Computed values

r²SCAN+rVV10 run on (110) surface of silicon with one H atop every top-layer Si atom, etch step (*Si)(*SiH)Si(OH)2 + OH(g) → (*SiH)Si(OH)3 + *Si• (OH• breaking the Si-Si back bond; once the site has reacted with 1 H2O), simulation cell with a 1.25 nm² cross-section parallel to the surface (remark: not checked against measurements) finished: reaction energy (from the separated reactants to the product) = -3.53 eV
r²SCAN+rVV10//rev-vdW-DF2 run on CH3N(CH3)CH2CHN(CH3)CH3(a) → CH3N(CH3)CH2CH(a) + N(CH3)2(a) at the Al-terminated NiAl(100) surface (remark: not checked against measurements) finished: reaction energy (each species adsorbed separately) = -1.44 eV
r²SCAN+rVV10//rev-vdW-DF2 run on SiHCH3* fragmentation step giving CH3* + SiH* on a Ti5Si3(0001) slab with an Si/Ti mixed termination (remark: not checked against measurements; run without spin, with rev-vdW-DF2's change with spin added; the program warned about an electronic state) finished: reaction energy (each species adsorbed separately) = -0.49 eV
r²SCAN+rVV10//rev-vdW-DF2 run on reaction Hf(N(CH3)2)(Cp)* → Hf(Cp)* + N(CH3)2* on Hf/N-terminated HfN(100) (remark: this method puts whole depositions too far uphill) finished: reaction energy (each species adsorbed separately) = 1.08 eV